| Compound | Space group | System | Theory | ΔE relative to the P6/mmm ordered structure (60% unlike pairs) [meV per atom] |
|---|---|---|---|---|
| Pd3InSn2 | P6/mmm | P6/mmm order with 30% unlike pairs | PET-OMAD-S (machine-learned potential) | 7.057 |